Relaxed structures from a DFT study of the reaction O-H* + AlMe3 → O-AlMe2* + CH4 (first ligand exchange) on hydroxylated wurtzite ZnO(10-10), with 3.0 terminal OH, 3.0 bridging OH and 3.0 H2O per nm²

They can include metastable forms and reference structures, such as a clean host or a free molecule. Learned potentials proposed many of the starting structures, and made any amorphous part.

A slab (AlC2H37O80Zn64), relaxed in r2SCAN+rVV10 with the first 88 atoms held:
184
Lattice="12.9027 0 0 0 10.3924 0 0 0 30" pbc="T T F"
H 1.854 4.167 6.003
H 8.318 4.17 6.008
H 1.847 9.373 6
H 8.319 9.37 6.008
H 6.069 4.037 6.57
H 12.515 4.037 6.569
H 6.075 9.238 6.571
H 12.517 9.236 6.568
O 1.286 4.003 6.761
O 5.088 4.026 6.765
O 7.744 4.007 6.762
O 11.533 4.026 6.764
O 1.282 9.206 6.76
O 5.092 9.226 6.764
O 7.747 9.205 6.763
O 11.533 9.224 6.76
H 4.942 3.122 7.176
H 11.389 3.121 7.174
H 4.946 8.321 7.171
H 11.388 8.32 7.169
H 1.544 2.453 7.562
H 7.999 2.456 7.565
H 1.546 7.647 7.561
H 8.002 7.651 7.565
O 4.84 1.925 8.349
O 11.291 1.925 8.347
Zn 1.596 5.087 8.326
Zn 8.048 5.091 8.327
O 4.841 7.121 8.347
O 11.292 7.121 8.347
Zn 1.595 10.286 8.326
Zn 8.048 10.287 8.33
Zn 4.858 0.016 8.387
Zn 11.307 0.016 8.384
O 1.598 1.899 8.387
O 8.049 1.902 8.389
Zn 4.857 5.212 8.388
Zn 11.308 5.212 8.388
O 1.599 7.095 8.386
O 8.051 7.097 8.39
Zn 3.285 2.573 9.286
Zn 6.37 2.577 9.334
Zn 9.738 2.574 9.289
Zn 12.822 2.575 9.333
O 3.223 4.545 9.29
O 9.675 4.546 9.292
Zn 3.287 7.769 9.285
Zn 6.372 7.772 9.333
Zn 9.739 7.77 9.288
Zn 12.823 7.772 9.332
O 3.223 9.742 9.289
O 9.676 9.742 9.292
O 0.008 4.541 9.365
O 6.46 4.542 9.366
O 0.007 9.737 9.365
O 6.46 9.737 9.367
O 3.217 1.942 11.145
O 9.669 1.943 11.146
O 3.217 7.139 11.144
O 9.669 7.139 11.147
O 0 1.941 11.18
O 6.451 1.942 11.181
Zn 0.002 5.164 11.217
Zn 3.221 5.161 11.169
Zn 6.453 5.164 11.218
Zn 9.673 5.161 11.171
O 0 7.138 11.18
O 6.451 7.138 11.181
Zn 0.001 10.359 11.217
Zn 3.221 10.357 11.169
Zn 6.452 10.36 11.218
Zn 9.673 10.357 11.171
Zn 1.617 2.58 12.08
Zn 4.825 2.575 12.082
Zn 8.068 2.58 12.08
Zn 11.278 2.576 12.082
O 1.624 4.546 12.136
O 4.824 4.545 12.131
O 8.075 4.546 12.136
O 11.277 4.545 12.132
Zn 1.617 7.776 12.079
Zn 4.826 7.771 12.081
Zn 8.068 7.777 12.08
Zn 11.279 7.772 12.082
O 1.623 9.742 12.136
O 4.824 9.74 12.131
O 8.075 9.743 12.136
O 11.276 9.74 12.132
O 1.601 1.963 13.952
O 4.844 1.961 13.956
O 8.047 1.963 13.952
O 11.291 1.959 13.956
Zn 1.614 5.192 13.987
Zn 4.844 5.179 13.988
Zn 8.054 5.19 13.991
Zn 11.286 5.183 13.981
O 1.602 7.161 13.952
O 4.846 7.153 13.957
O 8.043 7.159 13.954
O 11.287 7.155 13.954
Zn 1.612 10.387 13.989
Zn 4.844 10.38 13.985
Zn 8.057 10.386 13.99
Zn 11.289 10.38 13.984
Zn 3.22 2.588 14.876
Zn 6.449 2.582 14.922
Zn 9.665 2.582 14.877
Zn 12.9 2.577 14.908
O 0.002 4.555 14.914
O 3.22 4.561 14.91
O 6.454 4.56 14.94
O 9.671 4.555 14.903
Zn 3.226 7.778 14.875
Zn 6.446 7.772 14.933
Zn 9.661 7.78 14.875
Zn 12.896 7.78 14.895
O 3.223 9.749 14.901
O 0.002 9.756 14.924
O 6.454 9.75 14.928
O 9.671 9.753 14.905
O 3.213 1.956 16.718
O 9.659 1.962 16.725
Zn 9.743 5.188 16.749
O 3.206 7.156 16.729
O 9.66 7.152 16.721
Zn 3.316 10.387 16.746
Zn 12.829 0.001 16.781
O 6.451 1.956 16.793
O 12.891 1.971 16.787
Zn 3.314 5.194 16.76
Zn 6.377 5.192 16.807
Zn 12.826 5.181 16.762
O 6.444 7.164 16.811
O 12.893 7.152 16.772
Zn 6.389 10.374 16.79
Zn 9.746 10.39 16.752
Zn 4.818 2.621 17.707
Zn 11.261 2.632 17.703
O 1.613 4.5 17.684
O 4.829 4.524 17.732
O 8.072 4.515 17.702
O 11.286 4.544 17.729
Zn 1.617 7.737 17.679
Zn 11.262 7.834 17.677
O 1.619 9.729 17.68
O 4.837 9.731 17.73
O 8.075 9.705 17.699
O 11.285 9.738 17.728
Zn 1.622 2.479 17.754
Zn 8.067 2.506 17.766
Zn 8.074 7.696 17.776
Zn 4.813 7.823 17.764
H 1.624 4.972 18.538
H 8.14 5.066 18.527
H 1.676 10.267 18.516
H 8.124 10.264 18.521
H 4.746 0.533 18.924
H 11.183 0.548 18.922
H 11.224 5.725 18.869
H 4.673 5.764 18.965
O 1.943 1.418 19.321
O 4.603 1.441 19.324
O 8.383 1.421 19.326
O 11.031 1.452 19.324
O 8.461 6.626 19.331
O 11.119 6.63 19.304
O 4.506 6.671 19.323
O 1.655 6.763 19.403
H 3.624 1.45 19.532
H 10.047 1.459 19.517
H 10.143 6.656 19.528
H 0.807 6.808 19.861
H 1.398 1.574 20.096
H 7.813 1.578 20.084
H 7.911 6.781 20.104
H 3.257 9.413 20.382
Al 3.164 6.843 20.515
H 3.07 4.316 21.023
C 3.231 8.68 21.198
C 3.041 5.231 21.629
H 2.364 8.938 21.815
H 4.118 8.873 21.81
H 2.116 5.189 22.214
H 3.864 5.149 22.345

A slab (AlC2H37O80Zn64), relaxed in r2SCAN+rVV10 with the first 88 atoms held:
184
Lattice="12.9027 0 0 0 10.3924 0 0 0 30" pbc="T T F"
H 1.854 4.167 6.003
H 8.318 4.17 6.008
H 1.847 9.373 6
H 8.319 9.37 6.008
H 6.069 4.037 6.57
H 12.515 4.037 6.569
H 6.075 9.238 6.571
H 12.517 9.236 6.568
O 1.286 4.003 6.761
O 5.088 4.026 6.765
O 7.744 4.007 6.762
O 11.533 4.026 6.764
O 1.282 9.206 6.76
O 5.092 9.226 6.764
O 7.747 9.205 6.763
O 11.533 9.224 6.76
H 4.942 3.122 7.176
H 11.389 3.121 7.174
H 4.946 8.321 7.171
H 11.388 8.32 7.169
H 1.544 2.453 7.562
H 7.999 2.456 7.565
H 1.546 7.647 7.561
H 8.002 7.651 7.565
O 4.84 1.925 8.349
O 11.291 1.925 8.347
Zn 1.596 5.087 8.326
Zn 8.048 5.091 8.327
O 4.841 7.121 8.347
O 11.292 7.121 8.347
Zn 1.595 10.286 8.326
Zn 8.048 10.287 8.33
Zn 4.858 0.016 8.387
Zn 11.307 0.016 8.384
O 1.598 1.899 8.387
O 8.049 1.902 8.389
Zn 4.857 5.212 8.388
Zn 11.308 5.212 8.388
O 1.599 7.095 8.386
O 8.051 7.097 8.39
Zn 3.285 2.573 9.286
Zn 6.37 2.577 9.334
Zn 9.738 2.574 9.289
Zn 12.822 2.575 9.333
O 3.223 4.545 9.29
O 9.675 4.546 9.292
Zn 3.287 7.769 9.285
Zn 6.372 7.772 9.333
Zn 9.739 7.77 9.288
Zn 12.823 7.772 9.332
O 3.223 9.742 9.289
O 9.676 9.742 9.292
O 0.008 4.541 9.365
O 6.46 4.542 9.366
O 0.007 9.737 9.365
O 6.46 9.737 9.367
O 3.217 1.942 11.145
O 9.669 1.943 11.146
O 3.217 7.139 11.144
O 9.669 7.139 11.147
O 0 1.941 11.18
O 6.451 1.942 11.181
Zn 0.002 5.164 11.217
Zn 3.221 5.161 11.169
Zn 6.453 5.164 11.218
Zn 9.673 5.161 11.171
O 0 7.138 11.18
O 6.451 7.138 11.181
Zn 0.001 10.359 11.217
Zn 3.221 10.357 11.169
Zn 6.452 10.36 11.218
Zn 9.673 10.357 11.171
Zn 1.617 2.58 12.08
Zn 4.825 2.575 12.082
Zn 8.068 2.58 12.08
Zn 11.278 2.576 12.082
O 1.624 4.546 12.136
O 4.824 4.545 12.131
O 8.075 4.546 12.136
O 11.277 4.545 12.132
Zn 1.617 7.776 12.079
Zn 4.826 7.771 12.081
Zn 8.068 7.777 12.08
Zn 11.279 7.772 12.082
O 1.623 9.742 12.136
O 4.824 9.74 12.131
O 8.075 9.743 12.136
O 11.276 9.74 12.132
O 4.836 7.154 13.948
O 1.597 1.964 13.951
O 4.842 1.963 13.955
O 8.052 1.966 13.951
O 11.295 1.959 13.959
Zn 1.597 5.189 13.993
Zn 4.841 5.183 13.982
Zn 8.073 5.187 13.994
Zn 11.29 5.185 13.983
O 1.584 7.157 13.956
O 8.061 7.155 13.951
O 11.296 7.153 13.959
Zn 1.606 10.385 13.988
Zn 4.836 10.384 13.981
Zn 8.061 10.388 13.987
Zn 11.295 10.375 13.984
Zn 0.002 2.574 14.914
Zn 3.218 2.587 14.877
Zn 6.449 2.582 14.914
Zn 9.667 2.58 14.874
O 3.216 4.559 14.895
O 6.458 4.557 14.914
O 9.688 4.556 14.937
Zn 3.213 7.783 14.866
Zn 6.449 7.783 14.891
Zn 9.675 7.774 14.891
Zn 12.892 7.77 14.939
O 0.003 9.748 14.927
O 9.674 9.747 14.894
O 3.218 9.755 14.9
O 6.452 9.759 14.913
O 12.889 4.555 14.955
Zn 3.303 0.002 16.747
O 3.211 1.965 16.721
O 9.653 1.953 16.721
Zn 3.314 5.204 16.738
O 9.672 7.148 16.739
O 3.21 7.163 16.71
Zn 9.745 10.366 16.742
Zn 6.38 0.002 16.772
O 0.01 1.96 16.793
O 6.453 1.973 16.789
Zn 6.381 5.194 16.772
Zn 9.731 5.201 16.776
Zn 12.846 5.187 16.802
O 12.882 7.145 16.823
O 6.436 7.16 16.752
Zn 12.84 10.366 16.787
Zn 11.267 2.517 17.687
Zn 4.819 2.635 17.7
O 1.628 4.52 17.67
O 4.836 4.542 17.72
O 8.063 4.521 17.687
Zn 8.049 7.722 17.735
Zn 4.822 7.834 17.684
O 1.622 9.719 17.69
O 4.836 9.741 17.718
O 8.063 9.716 17.662
O 11.284 9.717 17.713
Zn 1.634 2.512 17.779
Zn 8.069 2.512 17.781
O 11.281 4.481 17.822
Zn 1.628 7.715 17.756
Zn 11.259 7.798 17.792
H 1.69 5.06 18.498
H 8.087 5.088 18.509
H 1.672 10.266 18.52
H 8.106 10.273 18.492
H 4.749 0.548 18.913
H 11.169 0.466 18.904
H 4.769 5.755 18.913
O 1.952 1.419 19.325
O 8.364 1.353 19.29
O 11.023 1.372 19.318
O 4.596 1.452 19.316
O 2.011 6.671 19.314
O 4.632 6.662 19.311
O 8.251 6.661 19.304
O 10.947 6.745 19.428
H 10.038 1.393 19.5
H 3.61 1.457 19.504
H 3.647 6.682 19.508
Al 11.229 4.963 19.61
H 9.977 6.856 19.598
H 7.613 6.803 20.008
H 1.439 1.641 20.106
H 7.864 1.554 20.086
H 8.768 3.983 20.13
H 1.443 6.788 20.08
H 0.974 4.644 20.266
H 12.82 3.248 20.486
C 12.863 4.345 20.531
C 9.724 4.173 20.621
H 10.038 3.233 21.085
H 9.502 4.863 21.445
H 12.736 4.587 21.594

A slab (AlC2H37O80Zn64), relaxed in r2SCAN+rVV10 with the first 88 atoms held:
184
Lattice="12.9027 0 0 0 10.3924 0 0 0 30" pbc="T T F"
H 1.854 4.167 6.003
H 8.318 4.17 6.008
H 1.847 9.373 6
H 8.319 9.37 6.009
H 6.069 4.037 6.57
H 12.515 4.037 6.569
H 6.075 9.238 6.571
H 12.516 9.236 6.568
O 1.286 4.004 6.761
O 5.088 4.026 6.765
O 7.744 4.007 6.762
O 11.533 4.026 6.764
O 1.282 9.206 6.76
O 5.092 9.226 6.764
O 7.748 9.205 6.763
O 11.533 9.224 6.76
H 4.942 3.122 7.176
H 11.389 3.121 7.174
H 4.946 8.321 7.171
H 11.388 8.32 7.169
H 1.544 2.453 7.562
H 7.999 2.456 7.565
H 1.546 7.647 7.561
H 8.002 7.651 7.565
O 4.84 1.925 8.349
O 11.291 1.925 8.347
Zn 1.596 5.087 8.326
Zn 8.048 5.091 8.327
O 4.842 7.121 8.347
O 11.292 7.121 8.347
Zn 1.596 10.286 8.326
Zn 8.048 10.287 8.33
Zn 4.858 0.016 8.388
Zn 11.308 0.016 8.384
O 1.598 1.9 8.387
O 8.049 1.902 8.39
Zn 4.858 5.212 8.388
Zn 11.308 5.212 8.388
O 1.599 7.095 8.386
O 8.051 7.097 8.39
Zn 3.285 2.573 9.286
Zn 6.37 2.577 9.334
Zn 9.738 2.574 9.288
Zn 12.822 2.575 9.333
O 3.223 4.545 9.29
O 9.675 4.546 9.292
Zn 3.287 7.769 9.285
Zn 6.372 7.772 9.333
Zn 9.739 7.77 9.288
Zn 12.823 7.772 9.332
O 3.223 9.742 9.289
O 9.676 9.742 9.292
O 0.008 4.541 9.365
O 6.46 4.542 9.366
O 0.007 9.737 9.365
O 6.46 9.737 9.367
O 3.217 1.942 11.145
O 9.669 1.943 11.146
O 3.217 7.139 11.144
O 9.669 7.139 11.147
O 0 1.941 11.18
O 6.451 1.942 11.182
Zn 0.002 5.164 11.217
Zn 3.221 5.161 11.169
Zn 6.453 5.164 11.218
Zn 9.673 5.161 11.171
O 0 7.138 11.18
O 6.451 7.138 11.181
Zn 0.001 10.359 11.217
Zn 3.221 10.357 11.169
Zn 6.452 10.36 11.218
Zn 9.673 10.357 11.171
Zn 1.617 2.58 12.08
Zn 4.825 2.576 12.082
Zn 8.068 2.58 12.08
Zn 11.278 2.576 12.082
O 1.624 4.546 12.136
O 4.824 4.545 12.131
O 8.075 4.546 12.136
O 11.277 4.545 12.132
Zn 1.617 7.776 12.079
Zn 4.826 7.771 12.081
Zn 8.068 7.777 12.08
Zn 11.279 7.772 12.082
O 1.624 9.742 12.136
O 4.824 9.74 12.131
O 8.075 9.743 12.136
O 11.276 9.74 12.132
O 1.601 1.963 13.952
O 4.844 1.961 13.956
O 8.047 1.963 13.952
O 11.291 1.959 13.955
Zn 1.613 5.192 13.987
Zn 4.844 5.179 13.988
Zn 8.055 5.19 13.991
Zn 11.287 5.183 13.982
O 1.601 7.16 13.951
O 4.846 7.152 13.957
O 8.044 7.159 13.953
O 11.287 7.155 13.954
Zn 1.612 10.387 13.989
Zn 4.845 10.38 13.985
Zn 8.057 10.386 13.99
Zn 11.289 10.38 13.984
Zn 3.22 2.587 14.877
Zn 6.449 2.582 14.922
Zn 9.665 2.581 14.877
Zn 12.9 2.577 14.909
O 0.003 4.555 14.915
O 3.22 4.56 14.91
O 6.454 4.56 14.938
O 9.671 4.554 14.903
Zn 3.226 7.778 14.874
Zn 6.447 7.772 14.932
Zn 9.661 7.78 14.875
Zn 12.897 7.78 14.896
O 3.224 9.749 14.901
O 0.003 9.756 14.924
O 6.454 9.75 14.927
O 9.672 9.753 14.905
O 3.214 1.955 16.719
O 9.66 1.962 16.725
Zn 9.744 5.187 16.749
O 3.206 7.155 16.727
O 9.661 7.151 16.721
Zn 3.315 10.387 16.746
Zn 12.829 0.001 16.781
O 6.451 1.955 16.793
O 12.892 1.97 16.788
Zn 3.314 5.193 16.76
Zn 6.378 5.192 16.805
Zn 12.827 5.181 16.764
O 6.444 7.163 16.81
O 12.893 7.152 16.773
Zn 6.389 10.374 16.79
Zn 9.746 10.389 16.752
Zn 4.819 2.62 17.708
Zn 11.262 2.632 17.704
O 1.613 4.497 17.685
O 4.83 4.523 17.729
O 8.072 4.514 17.701
O 11.287 4.543 17.73
Zn 1.618 7.738 17.678
Zn 11.262 7.833 17.678
O 1.62 9.729 17.68
O 4.837 9.731 17.731
O 8.075 9.704 17.698
O 11.285 9.737 17.728
Zn 1.623 2.477 17.756
Zn 8.068 2.505 17.766
Zn 8.074 7.695 17.776
Zn 4.813 7.823 17.763
H 1.625 4.966 18.541
H 8.14 5.064 18.526
H 1.676 10.266 18.517
H 8.124 10.263 18.521
H 4.745 0.533 18.923
H 11.183 0.547 18.922
H 11.224 5.726 18.873
H 4.679 5.762 18.955
O 1.943 1.414 19.322
O 4.603 1.439 19.325
O 8.384 1.421 19.326
O 11.031 1.451 19.324
O 8.461 6.626 19.332
O 11.118 6.631 19.306
O 4.51 6.668 19.318
O 1.655 6.77 19.402
H 3.624 1.449 19.532
H 10.048 1.458 19.517
H 10.141 6.657 19.529
H 0.809 6.821 19.863
H 1.402 1.576 20.099
H 7.815 1.579 20.085
H 7.912 6.781 20.105
Al 3.165 6.798 20.514
H 3.275 9.371 20.51
H 3.078 4.248 20.87
C 3.24 8.597 21.288
C 3.044 5.123 21.533
H 2.373 8.83 21.914
H 4.126 8.751 21.912
H 2.118 5.04 22.111
H 3.866 4.997 22.245

A slab (AlC2H37O80Zn64), relaxed in r2SCAN+rVV10 with the first 88 atoms held:
184
Lattice="12.9027 0 0 0 10.3924 0 0 0 30" pbc="T T F"
H 1.854 4.167 6.003
H 8.318 4.17 6.008
H 1.847 9.373 6
H 8.319 9.37 6.008
H 6.069 4.037 6.57
H 12.515 4.037 6.569
H 6.075 9.238 6.571
H 12.517 9.236 6.568
O 1.286 4.003 6.761
O 5.088 4.026 6.765
O 7.744 4.007 6.762
O 11.533 4.026 6.764
O 1.282 9.206 6.76
O 5.092 9.226 6.764
O 7.747 9.205 6.763
O 11.533 9.224 6.76
H 4.942 3.122 7.176
H 11.389 3.121 7.174
H 4.946 8.321 7.171
H 11.388 8.32 7.169
H 1.544 2.453 7.562
H 7.999 2.456 7.565
H 1.546 7.647 7.561
H 8.002 7.651 7.565
O 4.84 1.925 8.349
O 11.291 1.925 8.347
Zn 1.596 5.087 8.326
Zn 8.048 5.091 8.327
O 4.841 7.121 8.347
O 11.292 7.121 8.347
Zn 1.595 10.286 8.326
Zn 8.048 10.287 8.33
Zn 4.858 0.016 8.387
Zn 11.307 0.016 8.384
O 1.598 1.899 8.387
O 8.049 1.902 8.389
Zn 4.857 5.212 8.388
Zn 11.308 5.212 8.388
O 1.599 7.095 8.386
O 8.051 7.097 8.39
Zn 3.285 2.573 9.286
Zn 6.37 2.577 9.334
Zn 9.738 2.574 9.289
Zn 12.822 2.575 9.333
O 3.223 4.545 9.29
O 9.675 4.546 9.292
Zn 3.287 7.769 9.285
Zn 6.372 7.772 9.333
Zn 9.739 7.77 9.288
Zn 12.823 7.772 9.332
O 3.223 9.742 9.289
O 9.676 9.742 9.292
O 0.008 4.541 9.365
O 6.46 4.542 9.366
O 0.007 9.737 9.365
O 6.46 9.737 9.367
O 3.217 1.942 11.145
O 9.669 1.943 11.146
O 3.217 7.139 11.144
O 9.669 7.139 11.147
O 0 1.941 11.18
O 6.451 1.942 11.181
Zn 0.002 5.164 11.217
Zn 3.221 5.161 11.169
Zn 6.453 5.164 11.218
Zn 9.673 5.161 11.171
O 0 7.138 11.18
O 6.451 7.138 11.181
Zn 0.001 10.359 11.217
Zn 3.221 10.357 11.169
Zn 6.452 10.36 11.218
Zn 9.673 10.357 11.171
Zn 1.617 2.58 12.08
Zn 4.825 2.575 12.082
Zn 8.068 2.58 12.08
Zn 11.278 2.576 12.082
O 1.624 4.546 12.136
O 4.824 4.545 12.131
O 8.075 4.546 12.136
O 11.277 4.545 12.132
Zn 1.617 7.776 12.079
Zn 4.826 7.771 12.081
Zn 8.068 7.777 12.08
Zn 11.279 7.772 12.082
O 1.623 9.742 12.136
O 4.824 9.74 12.131
O 8.075 9.743 12.136
O 11.276 9.74 12.132
O 1.6 1.963 13.952
O 4.844 1.961 13.956
O 8.047 1.963 13.952
O 11.291 1.959 13.956
Zn 1.613 5.192 13.987
Zn 4.844 5.179 13.988
Zn 8.054 5.19 13.991
Zn 11.286 5.183 13.982
O 1.601 7.16 13.952
O 4.846 7.152 13.957
O 8.044 7.159 13.953
O 11.287 7.155 13.954
Zn 1.612 10.387 13.989
Zn 4.844 10.381 13.984
Zn 8.057 10.386 13.99
Zn 11.289 10.38 13.984
Zn 3.22 2.588 14.876
Zn 6.449 2.582 14.922
Zn 9.665 2.582 14.877
Zn 12.9 2.577 14.909
O 0.002 4.555 14.916
O 3.219 4.561 14.91
O 6.454 4.56 14.938
O 9.671 4.555 14.903
Zn 3.225 7.778 14.874
Zn 6.446 7.772 14.932
Zn 9.661 7.78 14.875
Zn 12.896 7.781 14.897
O 3.223 9.749 14.9
O 0.003 9.756 14.925
O 6.454 9.751 14.927
O 9.672 9.753 14.905
O 3.214 1.956 16.718
O 9.66 1.962 16.726
Zn 9.744 5.188 16.748
O 3.206 7.155 16.727
O 9.661 7.152 16.721
Zn 3.316 10.388 16.745
Zn 12.828 0 16.781
O 6.451 1.956 16.793
O 12.892 1.97 16.789
Zn 3.313 5.193 16.76
Zn 6.378 5.192 16.804
Zn 12.826 5.182 16.764
O 6.444 7.164 16.81
O 12.892 7.153 16.774
Zn 6.389 10.375 16.79
Zn 9.747 10.39 16.752
Zn 4.819 2.621 17.709
Zn 11.262 2.633 17.704
O 1.612 4.498 17.684
O 4.831 4.524 17.728
O 8.072 4.514 17.701
O 11.286 4.544 17.73
Zn 1.619 7.738 17.678
Zn 11.26 7.833 17.68
O 1.62 9.73 17.68
O 4.836 9.731 17.729
O 8.075 9.705 17.698
O 11.285 9.738 17.729
Zn 1.624 2.477 17.756
Zn 8.068 2.506 17.767
Zn 8.073 7.696 17.774
Zn 4.812 7.823 17.762
H 1.624 4.967 18.54
H 8.139 5.065 18.525
H 1.676 10.266 18.517
H 8.123 10.263 18.52
H 4.745 0.534 18.922
H 11.183 0.548 18.923
H 11.219 5.727 18.875
H 4.683 5.762 18.95
O 1.948 1.418 19.324
O 4.601 1.44 19.324
O 8.382 1.42 19.326
O 11.031 1.452 19.325
O 8.457 6.626 19.331
O 11.11 6.632 19.307
O 4.512 6.666 19.317
O 1.657 6.769 19.402
H 3.62 1.451 19.527
H 10.048 1.459 19.518
H 10.131 6.657 19.526
H 0.812 6.824 19.864
H 1.414 1.585 20.105
H 7.811 1.578 20.083
H 7.905 6.781 20.102
Al 3.167 6.772 20.514
H 3.254 9.344 20.58
H 3.074 4.212 20.808
C 3.233 8.55 21.338
C 3.049 5.072 21.492
H 4.122 8.696 21.96
H 2.369 8.757 21.977
H 2.129 4.977 22.079
H 3.878 4.927 22.191
